Calculated properties

Formula & Symmetry & System & Functional & Remark & Result \\
\hline
CuAl$_2$ & I4/mcm & free-standing (101) slab, 0.75 nm thick,, 12-atomic-layer slab, Al-terminated on both sides, unrelaxed spacing of 0.34 Å to the subsurface Cu layer, ordered O adlayer of 4.3 atoms/nm² on the top surface & PBEsol on rescaled r2SCAN geometries & this method missed its lab check on elements' work functions & (Φ$_{top}$ + Φ$_{bottom}$)/2 4.49 eV \\
Ag & Fm$\bar{3}$m & free-standing (111) slab, 1.19 nm thick,, 5 layers of atoms, upper face decorated with ordered hydrogen adatoms at an areal density of 6.9 nm⁻² & r2SCAN & this method missed its lab check on elements' work functions; the adsorbed layer is unstable against desorbing as molecules & (Φ$_{top}$ + Φ$_{bottom}$)/2 4.48 eV \\
MoP & P$\bar{6}$m2 & free-standing (11$\bar{2}$0) slab, 1.13 nm thick,, 7 layers of atoms, upper face decorated with ordered fluorine adatoms at an areal density of 5.6 nm⁻² & PBEsol on rescaled r2SCAN geometries & this method missed its lab check on elements' work functions & (Φ$_{top}$ + Φ$_{bottom}$)/2 5.32 eV \\
Nb$_3$Al & Pm$\bar{3}$n & free-standing (111) slab, 0.49 nm thick,, 7-layer slab, Al-terminated on both sides & RPBE on rescaled r2SCAN geometries & this method missed its lab check on elements' work functions & work function 3.64 eV \\
Co & P63/mmc & free-standing 3.96 nm thick (0001) film, 20 atomic layers & PBEsol & this method missed its lab check on elements' work functions & work function 5.12 eV \\
an adlayer of PF3 on Rh(100) & - & 1.16 nm² cell & rev-vdW-DF2 & - & surface work function at 0.9 adsorbates/nm² 5.51 eV; mean Bader charge per adsorbate at 0.9 per nm² 0.04 e; surface work function at 1.7 adsorbates/nm² 5.60 eV; mean Bader charge per adsorbate at 1.7 per nm² 0.05 e; surface work function at 2.6 adsorbates/nm² 5.68 eV; mean Bader charge per adsorbate at 2.6 per nm² 0.06 e \\
cyclopentadienylmolybdenum (MoCp) adlayer on Mo(110) & - & simulation cell of 1.75 nm² in the surface plane & rev-vdW-DF2 & a lone adsorbate has a lower form & surface work function at 0.6 adsorbates/nm² 4.57 eV; mean Bader charge per adsorbate at 0.6 per nm² 0.08 e \\
CO adlayer on the Al/Cu-terminated (001) surface of η2-CuAl (axis setting b < c < a) & - & simulation cell of 1.23 nm² in the surface plane & rev-vdW-DF2 & the surface itself rearranges; a forced packing, past saturation & surface work function at 13.0 adsorbates/nm² 5.71 eV; mean Bader charge per adsorbate at 13.0 per nm² -0.46 e \\
an adlayer of MoCp on Si-terminated Mo5Si3(110) & - & 1.01 nm² cell & rev-vdW-DF2 & at best metastable in rev-vdW-DF2; a forced packing, past saturation; the program warned about an electronic state & surface work function at 6.0 adsorbates/nm² 3.93 eV; mean Bader charge per adsorbate at 6.0 per nm² -0.03 e \\
WSi$_2$ & I4/mmm & free-standing (110) slab, 4.09 nm thick,, 18-atomic-layer-thick film & RPBE on rescaled r2SCAN geometries & this method missed its lab check on elements' work functions & work function 4.15 eV \\
Ni$_2$Al$_3$ & P$\bar{3}$m1 & free-standing (11$\bar{2}$0) slab, 0.4 nm thick,, 2-atomic-layer-thick film & PBEsol on rescaled r2SCAN geometries & this method missed its lab check on elements' work functions & work function 4.67 eV \\
Ir(100) slab, initially bare, with Cl surface coverage of 20.4 atoms per square nanometre & - & lateral cell area of 1.18 nm² & RPBE//r2SCAN+rVV10 & a rebuilt layer, which a real surface needn't reach; r2SCAN+rVV10 missed its lab check on level shifts; r2SCAN+rVV10's magnetism here may be an artefact & work function 7.00 eV; change in surface work function compared with the surface before modification 1.60 eV \\